Computed values

formula	symmetry	theory	quadrupole coupling size (S) [MHz]	highest NQR line (S) [MHz]
La$_4$GeSe$_2$S	Imma	r2SCAN+rVV10	1.44	0.761